Simulation summary

| Compound | Case | Method | F–W separation at the saddle point for the bond that breaks [Å] | Lower bound for the imaginary normal-mode frequency of the first-order saddle point [1/cm] | Zero-point energy correction to the transition-state energy relative to the separated reactants [eV] |
|---|---|---|---|---|---|
| clean W(110) | reaction C5HF6O2* + H2O → Hhfac + OH* at a full inhibitor layer of hexafluoroacetylacetone (enol) (bound by Hhfac → C5HO2F6* + ½ H2; 2.0 per nm²), 1.48 nm² supercell | r²SCAN+rVV10 | 2.59 | 648 | 0.00 |